Simulation summary

formula	case	functional	remark	free energy of adduct intermediate IM3 with respect to the isolated reactants at 25 °C [kJ mol⁻¹]	Gibbs energy of the fourth transition state relative to the separated reactants (Si-Si breaks and 2 H transfers, 25 °C) [kJ/mol]	G_rel of the product complex (25 °C, reference: infinitely separated reactants) [kJ mol⁻¹]
the aqueous cleavage of the Si-Si bond of SiF3-SiH(SiH3)2 (a cluster model of silicon) by water	3 further explicit waters, in pure water, associative path	ωB97M-V/SMD//B3LYP-D4	this method missed its lab check	8.2	75.6	-85.5